Compound & Space group & Functional & Wavenumber of the lowest-lying optical phonon at the Brillouin zone centre (negative if imaginary) [cm⁻¹] \\
\hline
Pt$_2$AgAu$_5$ & I4/mmm & DFT-PBEsol & 59.58 \\